First-principles data

| compound | space group | case | method | remark | result |
|---|---|---|---|---|---|
| B-Nb$_2$O$_5$ | No. 15 | substitutional Co on the Nb site | r²SCAN with HSE06 band edges | less sure for a partly filled d or f shell; the host's gap is unsure; this method missed its lab check | transition level above valence band (+5/+3) 0.85 eV; transition level below conduction band (+5/+3) 3.21 eV; transition level above valence band (+3/+1) 1.17 eV; transition level below conduction band (+3/+1) 2.90 eV; transition level above valence band (+1/0) 1.18 eV; transition level below conduction band (+1/0) 2.88 eV |
| tetragonal HfSiO$_4$ | No. 141 | substitutional Fe on the Hf site, spin magnetic moments of 5 and 4 μB in charge states -1 and -2, respectively | hybrid DFT (HSE06) | - | transition level above valence band (-1/-2) 4.03 eV; transition level below conduction band (-1/-2) 3.21 eV |
| w-AlN | - | substitutional Zr on the Al site neighboring substitutional Y on the Al site, charge-state-specific ground-state geometry | DD-r²SCAN | not checked against measurements | transition level above valence band (+1/0) 4.87 eV; pressure coefficient of the transition level's height above the valence band (+1/0) 7 meV/GPa; pressure coefficient of the transition level's depth below the conduction band (+1/0) 37 meV/GPa |
| normal spinel MgAl$_2$O$_4$ | - | substitutional Sn on the Al site | r²SCAN with HSE06 band edges | the host's gap may be too narrow; this method missed its lab check | transition level above valence band (+1/-1) 5.57 eV; transition level below conduction band (+1/-1) 1.61 eV |
| ordered Hf$_{0.5}$Zr$_{0.5}$O$_2$ | No. 65 | substitutional Pt on the Zr site | r²SCAN with HSE06 band edges | spin-orbit coupling matters here, and is left out; less sure for a partly filled d or f shell; the host's gap may be too narrow | transition level above valence band (+2/+1) 0.59 eV; transition level below conduction band (+2/+1) 4.71 eV; transition level above valence band (+1/0) 1.06 eV; transition level below conduction band (+1/0) 4.24 eV; transition level above valence band (-2/-4) 3.79 eV; transition level below conduction band (-2/-4) 1.50 eV |
| monoclinic InGaZnO$_4$ | No. 10 | vacant Ga site neighboring substitutional Al on the Zn site, ordered-cation model, N↑ − N↓ equivalent to 1 μB at q = +1 and 0 μB at q = 0 | DFT (r2SCAN) | one charge is never the lowest (negative U); the spin is unsure; this method missed its lab check | transition level above valence band (+1/0) 0.61 eV; transition level below conduction band (+1/0) 1.18 eV |
| anatase TiO$_2$ | No. 141 | vacant Ti site, spin magnetic moments of 1 and 0 μB in charge states -3 and -4, respectively | DD-r²SCAN | one charge is never the lowest (negative U) | transition level above valence band (-3/-4) 1.35 eV; transition level below conduction band (-3/-4) 2.62 eV |
| m-ZrO$_2$ | - | substitutional Bi on the Zr site, spin magnetic moments of 0 and 1 μB in charge states +1 and 0, respectively | DFT (r2SCAN) | one charge is never the lowest (negative U); this method missed its lab check | transition level above valence band (+1/0) 1.40 eV; transition level below conduction band (+1/0) 2.75 eV |
| 4H-SiC | P63mc | C on Si's site next to interstitial F, on the hexagonal site of Si, net spin 1 μB at charge 0 and 0 μB at charge -1, in a metastable form at charge -1 | hybrid DFT (HSE06) | one charge is never the lowest (negative U); the pair isn't bound at some charges | transition level above valence band (0/-1) 2.85 eV; transition level below conduction band (0/-1) 0.29 eV |
| Fe substituting for Zr in free-standing monolayer 1T-ZrS$_2$ | - | - | r²SCAN+rVV10 | such values missed their lab check | transition level above valence band (+1/-1) 0.36 eV; transition level below conduction band (+1/-1) 1.18 eV; transition level relative to the vacuum level (+1/-1) -6.44 eV |
| rutile GeO2 | P42/mnm | W on Ge's site, net spin 0 μB at charge +2 and 1 μB at charge +1 | HISS | this method missed its lab check | transition level above valence band (+2/+1) 1.95 eV; transition level below conduction band (+2/+1) 3.09 eV |
| tetragonal ordered In$_{0.5}$Al$_{0.5}$P | No. 115 | substitutional Co on the In site | r²SCAN with HSE06 band edges | less sure for a partly filled d or f shell; a charge may not be stable; this method missed its lab check | transition level above valence band (-1/-2) 2.19 eV; transition level below conduction band (-1/-2) 0.07 eV |
| monoclinic Al$_7$BN$_8$ | No. 8 | substitutional Ru on the Al site, ordered alloy, Wyckoff position 4b, coordinated by 4 N at an average distance of 1.90 Å | r²SCAN with HSE06 band edges | less sure for a partly filled d or f shell; an unsure finite-size correction; the host's gap may be too narrow | transition level above valence band (+3/+2) 0.80 eV; transition level below conduction band (+3/+2) 4.28 eV; transition level above valence band (-2/-3) 4.40 eV; transition level below conduction band (-2/-3) 0.68 eV |
| zinc-blende AlSb | - | substitutional Ag on the Al site | hybrid DFT (HSE06) | spin-orbit coupling matters here, and is left out; may be too deep; less sure for a partly filled d or f shell; a less sure level | transition level above valence band (0/-1) 0.38 eV; transition level below conduction band (0/-1) 1.38 eV |
| amorphous Si$_4$O$_5$N$_2$ with one added Ag atom | - | energetically preferred site of each cell, arithmetic mean over cells | r²SCAN+rVV10 on r²SCAN geometries | not checked against measurements; a learned potential made the glass; charge or spin leaves the guest in some cells | transition level above valence band (+1/0) 2.25 eV; transition level above valence band (0/-1) 2.83 eV |
| beta-Si$_3$N$_4$ | - | H interstitial defect neighboring a Si antisite on the N site, on N bonded to 3 Si at 1.73 Å on average, magnetization 0 μB per cell at charge +2 and 1 μB per cell at charge +1, not the lowest-energy form at charge +1 | HISS | one charge is never the lowest (negative U); the pair isn't bound at some charges; this method missed its lab check | transition level above valence band (+2/+1) 3.53 eV; transition level below conduction band (+2/+1) 3.09 eV |